{"compound": "In3AsTeSe2", "space_group": "Cm, monoclinic", "method": "r²SCAN with spin–orbit coupling", "valence spin splitting [meV]": 0.00, "valence spin splitting coefficient α [eV Å]": 0.21, "conduction spin splitting [meV]": 6, "conduction spin splitting coefficient α [eV Å]": 0.49}
{"compound": "RbY(SeO3)Cl2", "space_group": "P-1, triclinic", "method": "r²SCAN with spin–orbit coupling", "valence spin splitting [meV]": 0.00, "valence spin splitting coefficient α [eV Å]": 0.00, "conduction spin splitting [meV]": 0.00, "conduction spin splitting coefficient α [eV Å]": 0.00}